Simulation summary

formula & space group & theory & remark & V/N [A^3/atom] \\
\hline
NaBaSrO$_{6}$I & #216 & PBEsol & - & 14.2 \\
Ag$_{5}$Au$_{3}$ & #25 & EAM (force field) & - & 16.9 \\
YHo$_{2}$Cs$_{3}$Se$_{6}$ & #12 & PBEsol & not the ground state & 31.2 \\
TaNiTe$_{2}$ & #53 & rVV10 & - & 23.5 \\
TaMo$_{7}$ & #166 & r2SCAN & - & 15.9 \\
BaPbZr$_{2}$O$_{6}$ & #225 & HSE06 & - & 14.5 \\
Cu$_{2}$ZrS$_{3}$ & #12 & HSE06 & - & 19.2 \\
Cu$_{2}$CdGeSTe$_{3}$ & #8 & MACE-MPA-0 (machine-learned potential) & - & 27.3 \\